Simulation summary

Compound; Space group; Functional; Average imaginary part of the interband relative permittivity (800–2500 nm)
trigonal Cu2ZrP2; P-3m1, No. 164; r²SCAN; 22
monoclinic TaZr2ScC4; P2/m, No. 10; r²SCAN; 24
WMo4; C2/m; r²SCAN; 20
orthorhombic AgHfSc; Cmcm, No. 63; r²SCAN; 35
orthorhombic Ni2Hf3Ge3; Cmcm, No. 63; r²SCAN; 29
orthorhombic Ag5PtPd2; Immm, No. 71; r²SCAN; 33
ThAsS; P4/nmm; r²SCAN; 6.4
Y3IrAu2In3; P-62m; r²SCAN; 26